In$_{5}$Ga$_{3}$Al$_{2}$Sb$_{10}$ in Pm, no. 6 by PBE -> formation energy -0.12 eV atom⁻¹
KLaTi$_{2}$O$_{6}$ in I$\bar{4}$2m, no. 121 by SevenNet-l3i5 (machine-learned potential) -> formation energy -3.01 eV atom⁻¹
CuSnO2 in P4mm by PBE+D3(BJ) -> formation energy -0.82 eV atom⁻¹
NaAgClBr in R3m, no. 160 by PBE (remark: doubtful: it includes the strain energy of another functional's geometry) -> formation energy -1.05 eV atom⁻¹
Ga$_{2}$NAs in Pmc2$_{1}$, no. 26 by PBEsol -> formation energy -0.25 eV atom⁻¹
In$_{2}$Al$_{3}$GaAs$_{6}$ in C2, no. 5 by PBEsol -> formation energy -0.32 eV atom⁻¹
GaAlP$_{2}$ in P$\bar{4}$m2, no. 115 by PBE -> formation energy -0.52 eV atom⁻¹
Hf$_{4}$Te$_{7}$Se, isolated sheet by MACE-MPA-0 (machine-learned potential) -> formation energy -0.92 eV atom⁻¹
Cu$_{3}$Sn$_{2}$Bi in P$\bar{3}$m1, no. 164 by PET-OMat-S (machine-learned potential) -> formation energy 0.04 eV atom⁻¹
CaCd$_{2}$P$_{2}$ in P$\bar{3}$m1, no. 164 by PBEsol -> formation energy -0.59 eV atom⁻¹
La2SnS5 in Pbam by PBE -> formation energy -1.53 eV atom⁻¹
NaBiSe$_{2}$ in Fd$\bar{3}$m, no. 227 by PBE -> formation energy -0.74 eV atom⁻¹
InGa$_{3}$Al$_{2}$As$_{2}$Sb$_{4}$ in C2, no. 5 by LDA (remark: doubtful: it includes the strain energy of another functional's geometry) -> formation energy 0.03 eV atom⁻¹
Mg$_{2}$HgZnSe$_{4}$ in Cm, no. 8 by SevenNet-l3i5+D3(BJ) (machine-learned potential) -> formation energy -0.79 eV atom⁻¹
Bi$_{4}$Sb$_{4}$Se$_{6}$Te$_{5}$S in Pm, no. 6 by PBEsol+D3 (remark: doubtful: it includes the strain energy of another functional's geometry) -> formation energy -0.27 eV atom⁻¹
Sr$_{2}$TiSnO$_{6}$ in I4/m, no. 87 by revPBE -> formation energy -2.56 eV atom⁻¹
In2Al8P5Sb4As in Cm by MACE-MPA-0 (machine-learned potential) -> formation energy -0.33 eV atom⁻¹
L12 HfIr$_{3}$ by PET-MAD-S 1.6 (machine-learned potential) -> formation energy -0.85 eV atom⁻¹
InAl$_{2}$Sb$_{3}$ in P3m1, no. 156 by PET-MAD-S 1.6 (machine-learned potential) -> formation energy -0.24 eV atom⁻¹
CoAl in C2/m by LDA (remark: doubtful: it includes the strain energy of another functional's geometry) -> formation energy -0.49 eV atom⁻¹ [lab value: CoAl (Pm-3m): formation enthalpy = -26.4 kcal/mol, or -0.572 eV/atom (298 K)]
HfZr$_{2}$NbTi$_{4}$Si$_{8}$ in Pmm2, no. 25 by PBE -> formation energy -0.48 eV atom⁻¹
Mg2STe in Pmn21 by PET-MAD-S 1.6 (machine-learned potential) -> formation energy -1.33 eV atom⁻¹
SrHfSb6 in P4/mmm by PBEsol -> formation energy -0.24 eV atom⁻¹
NiPS$_{3}$ in C2/m, no. 12 by r2SCAN+rVV10 (remark: not the ground state; doubtful: it includes the strain energy of another functional's geometry) -> formation energy -0.48 eV atom⁻¹